According to r²SCAN, Sn substituting for Sb (6-fold site) in a sheet of Bi2Sb2S3Se3 (1 in 12) has a total magnetic moment per cell of 1 Bohr magnetons and a largest on-site spin moment of 0.214 Bohr magnetons. According to r²SCAN, a neutral Pb monovacancy (site 1 of 2) in NaAlPb2O6 in #146 (periodic cell with 40 atoms) has a total magnetic moment per cell of 4 Bohr magnetons and a largest on-site spin moment of 0.631 Bohr magnetons. According to r²SCAN+rVV10, N at the O position (site 3 of 5) in magnesium chromate(VI) in #12 (site fraction 1/32) has a total magnetic moment per cell of 1 Bohr magnetons and a largest on-site spin moment of 0.585 Bohr magnetons. At the PBEsol level, Ba at the K position in KLa2TaO6 in #146 (site fraction 1/4) shows a total magnetic moment per cell of 0.926 Bohr magnetons and a largest on-site spin moment of 0.187 Bohr magnetons. According to PBEsol, a neutral Ti monovacancy in Li2TiN2 in #164 (periodic cell with 45 atoms) (remark: doubtful: the moment doesn't fit the electron count, so bands are partly filled on this k-mesh) has a total magnetic moment per cell of 0.781 Bohr magnetons and a largest on-site spin moment of 0.089 Bohr magnetons. At the LDA level, O at the F position (site 2 of 5) in K2HTiF7 in #11 (site fraction 1/28) shows a total magnetic moment per cell of 1 Bohr magnetons and a largest on-site spin moment of 0.971 Bohr magnetons. At the rVV10 level, a neutral O vacancy (next to 1 Mn and 2 Pd) in MnPdO4 in C2/m (36-atom cell) (remark: not the ground state) shows a total magnetic moment per cell of 18 Bohr magnetons and a largest on-site spin moment of 2.572 Bohr magnetons. At the HSE03 level, Hf substituting for Cu in Cu2ZnSnSe4 in I-42m (1 in 8) (remark: doubtful) shows a total magnetic moment per cell of 0.250 Bohr magnetons and a largest on-site spin moment of 0.099 Bohr magnetons. At the r²SCAN+rVV10 level, Fe at the Mo position in a sheet of ZnMoF6 (site fraction 1/4) shows a total magnetic moment per cell of 10 Bohr magnetons and a largest on-site spin moment of 4.178 Bohr magnetons. At the mTASK level, Hg at the Ag position in AgMnBr3 in #12 (Hg doping level: 25%) shows a total magnetic moment per cell of 21 Bohr magnetons and a largest on-site spin moment of 4.669 Bohr magnetons. At the r²SCAN level, Pb at the Ag position in Cs2AgNbS4 in #2 (site fraction 1/4) shows a total magnetic moment per cell of 1 Bohr magnetons and a largest on-site spin moment of 0.254 Bohr magnetons. At the AM05 level, Si substituting for P in a sheet of RhPCl2 (1 in 9) shows a total magnetic moment per cell of 1 Bohr magnetons and a largest on-site spin moment of 0.185 Bohr magnetons.